Calculated properties

Q: What does HSE06 hybrid DFT give for a neutral S vacancy (next to 1 Cu, 1 Ga and 2 Mn) in CuMnGaS3 (P1) (36-atom cell)?
A: The calculated largest E$_g$ near the Fermi energy is 1.519 eV, the calculated energy gap between occupied and unoccupied states is 1.519 eV, the cell spin magnetic moment is 0.000 μ_B and the largest atomic spin magnetic moment is 4.372 μ_B.

Task: estimate the r2SCAN meta-GGA result for hexagonal UPdIn (P$\bar{6}$2m, no. 189).
Answer: cell volume per atom 22.5 Å³ per atom

Q: What does GGA-PBEsol give for the (100) monoclinic Sr$_3$Cr$_2$O$_8$ surface (C2, no. 5) (12.9 Å thick layer)?
A: The density of states N(E) averaged over approximately E$_F$ ± 0.2 eV is 0.580 states/eV per atom, the near-E$_F$ spin polarization is 99.92 % and the largest atomic spin magnetic moment is 0.996 μ_B.

Task: estimate the GGA-PBEsol result for In substituting for Ga in La5Ga2 (C2/c) (1 in 8).
Answer: ΔE$_{sub}$ 0.14 eV